Simulation summary

crystal & symmetry & system & theory & density of states N(E) averaged over approximately EF ± 0.2 eV [states/eV per atom] \\
\hline
trigonal Mo1 Se2 Te4 Ti2 & No. 156 & lattice parameters set to Ta2MoSe2Te4 values & DFT-r2SCAN & 0.265 \\